DFT results

When SiH3N(CH3)2 on the Si-terminated (111) facet of TiSi2 (C54 structure) after preadsorption of 4.4 CH3CH(CH3)O per nm² (1.36 nm² cell) is calculated with rev-vdW-DF2 (remark: the surface itself rearranges; the layer rearranges into a lower form than its reference; an adsorbed state may be short-lived; it may split as it lands; the search may have missed a lower arrangement of the layer), the d_C–N of the adsorbed species is 1.46 Å, the d_N–Si of the adsorbed species is 1.73 Å and the longest Si–H bond in the adsorbed species is 1.50 Å.